Simulation summary

At the r²SCAN level, Mg4Ni2Sn5 in P2/m shows a (ρλ)_max (worst transport axis) of 21.6 ×10⁻¹⁶ Ω m².